Task: estimate the r2SCAN result for Al3In3Ga2P6As2 (P1).
Answer: mean distance from Al to its 4 nearest neighbours 2.398 Å

Q: What does r2SCAN give for GaAl3As3Sb (No. 6)?
A: The mean distance from Al to its 4 nearest neighbours is 2.513 Å and the mean distance from Ga to its 4 nearest neighbours is 2.513 Å.

Q: What does PBEsol give for Al2In2P2AsSb (Pmm2)?
A: The mean distance from Al to its 4 nearest neighbours is 2.482 Å.

Q: What does PBE give for Al5GaAs6 (No. 8)?
A: The mean distance from Al to its 4 nearest neighbours is 2.484 Å.

Task: estimate the PBEsol result for EuPtAl2Ga (Fmm2).
Answer: mean distance from Al to its 4 nearest neighbours 2.569 Å

Q: What does PBEsol give for AlMgPO5 (No. 14)?
A: The mean distance from Al to its 4 nearest neighbours is 1.754 Å.

Task: estimate the PBEsol result for GaAlIn2O6 (No. 8).
Answer: mean distance from Al to its 4 nearest neighbours 1.928 Å

Task: estimate the PBEsol result for InGaSc3AlN6 (Cm).
Answer: mean distance from Al to its 4 nearest neighbours 1.945 Å and mean distance from Sc to its 4 nearest neighbours 2.084 Å

Q: What does PBEsol give for InAlGa2AsSb3 (No. 8)?
A: The mean distance from Al to its 4 nearest neighbours is 2.620 Å and the mean distance from In to its 4 nearest neighbours is 2.731 Å.

Q: What does PBE give for In3AlP2AsSb (No. 25)?
A: The mean distance from Al to its 4 nearest neighbours is 2.476 Å.

Task: estimate the PBE result for Al2In3AsSb4 (No. 8).
Answer: mean distance from Al to its 4 nearest neighbours 2.676 Å

Task: estimate the PBEsol result for AlInO3 (No. 8).
Answer: mean distance from Al to its 4 nearest neighbours 1.875 Å

Task: estimate the PBE result for GaAl2P3 (No. 36).
Answer: mean distance from Al to its 4 nearest neighbours 2.383 Å

Q: What does PBEsol give for Al3InPAs3 (Amm2)?
A: The mean distance from Al to its 4 nearest neighbours is 2.453 Å.

Task: estimate the PBEsol result for InAlHgSe4 (No. 5).
Answer: mean distance from Al to its 4 nearest neighbours 2.410 Å

Task: estimate the PBE result for InAlGa2Li4O8 (No. 5).
Answer: mean distance from Al to its 4 nearest neighbours 1.793 Å and mean distance from In to its 4 nearest neighbours 2.063 Å